First-principles data

Pb2SnGeCl8 (space group #6) | GGA-PBEsol (remark: doubtful: it includes the strain energy of another functional's geometry) | ΔH_mix relative to PbSnCl4 (Pmn21) and PbGeCl4 (Pmn21) 6.535 meV atom⁻¹